formula  space group  case  method  remark  result
ScOF (scandium oxide fluoride)  Fddd  -  vdW-DF-C09  -  calculated widest gap in the density of states around EF 4.722 eV; calculated E_LUMO − E_HOMO 4.722 eV
TiFeP(10-10) surface  P-62m  15.3 Å film  r2SCAN  doubtful  DOS near EF (about ±0.2 eV) 0.548 states/eV per atom; spin polarization near the Fermi level -7.38 %; maximum local spin moment 2.696 μ_B
Fe3Co4  -  slab cut parallel to the (001) plane, about 10 Å thick ({100} on the underlying cubic axes), with Ni for the outermost Co  WC  -  net spin moment 1.9 μB per atom
ordered W0.25Mo0.75C(100) surface  Pmn21  7.2 Å film  PET-OMAD-S (machine-learned potential)  -  surface energy γ 3.7 J/m^2
RbMgCrF6  P312  -  r2SCAN+rVV10  doubtful: it includes the strain energy of another functional's geometry  heat of formation -3.4 eV per atom
Zr4NiCu  I422  -  EAM (force field)  -  volume per atom 18 Å3/atom
Hf5ZrRu6  Cmmm  -  r2SCAN  -  DOS near EF (about ±0.4 eV) 0.253 states/eV per atom
FeIn2Se4 (iron diindium tetraselenide)  I-42m  substitutional Zn on the Fe site, 1 in 5  r2SCAN  -  lattice constant a 5.807 Å; c 11.55 Å; doped-site bond distance d_avg, averaged over the 4 nearest neighbours 2.471 Å; atomic volume change ΔΩ/Ω0 -0.325 %
Rh5GaS8  F222  neutral Ga-on-Rh antisite defect (6-fold site), 28-atom cell, from the pure elements  PBEsol  -  E_f -0.5 eV
Ca2CuGe2  C2/m  Hf substituting for Ca (11-fold site), 1 in 12  rev-vdW-DF2  doubtful: it includes the strain energy of another functional's geometry  ΔE_sub 0.7 eV
TiS2I2  -  substitutional Sb on the S site (site 1 of 2) in a sheet, 1 in 12  r2SCAN  -  net spin magnetisation per cell 1 μ_B; maximum local spin moment 0.236 μ_B
RbCuFCl2  I4/mcm  -  r2SCAN+D4  -  DOS near EF (about ±0.2 eV) 0.211 states/eV per atom
Ta2NbAl9  I4/mmm  neutral Al-on-Nb antisite defect, 48-atom cell  OFR2  -  DOS near EF (about ±0.4 eV) 0.262 states/eV per atom
Mg3Cd5Si4  P-43m  -  MS-PBEl  -  volume per atom 22 Å3/atom
MgZn2Cd3SeSTe4  Cm  -  r2SCAN  -  electron effective mass m* 0.12 m_0
Pt3Se4  R-3m  -  GFN1-xTB (tight binding)  -  DOS near EF (about ±0.4 eV) 0.390 states/eV per atom